DFT results

According to ωB97M-V//r²SCAN+rVV10, the reaction Zr(tfac)* + 3 F* → ZrF3(tfac)(g) (tfac = trifluoroacetylacetonate) at the added Zr atom (originally bonded to 6 F) on β-ZrF4(100) with one added ZrF4 unit (1.54 nm² cell) (remark: not checked against measurements) has a desorption energy (E_des) of the etch product of 2.66 eV.
At the r²SCAN+rVV10 on rescaled rev-vdW-DF2 geometries level, outward diffusion of hydrogen at the ferromagnetic Ni(111) surface (the most weakly bound atom of an adsorbed layer of 14.7 H atoms/nm² (7 per cell), with the others left on the surface, from its most stable site 2.15 to 4.3 Å deep to that up to 2.15 Å deep) (remark: not checked against measurements) shows an energy barrier for the entire pathway, neglecting zero-point vibrational energy of 0.46 eV.